Calculations on a Zn atom (bonded to 4 O; 3.67 Å from the defect) at interstitial H (charge -1; as H on metal; nearest metals Ga at 1.7 Å, Zn at 1.9 Å, Ga at 2.4 Å, Ga at 2.6 Å and Ga at 3.2 Å) in amorphous InGaZnO4 (cooled at 3 K/ps) with r2SCAN meta-GGA (remark: not checked against measurements; a learned potential made the glass; usually not the lowest form at this charge; without the cell's charged background, about 0.2 eV higher per unit of positive charge; with the core hole its sign may differ) yield an initial-state ΔBE(Zn 1s) vs. the Zn mean in the defect-free film of -0.13 eV and a Zn 1s BE shift (initial state only, same atom, defective minus pristine) of -0.03 eV.